## orthorhombic Y8C2Bi3Sb (Amm2, #38)
MACE-MPA-0 (machine-learned potential) results
volume: 26.4 Å³ per atom

## ScHfZr5Ti (Amm2)
MACE-MPA-0 (machine-learned potential) results
volume: 22.4 Å³ per atom

## Ti2CrIr (Fm-3m)
PET-OMat-S (machine-learned potential) results
volume: 14.4 Å³ per atom

## tetragonal ordered CdS0.2Se0.8 (I-4, #82)
r²SCAN results
volume: 28.1 Å³ per atom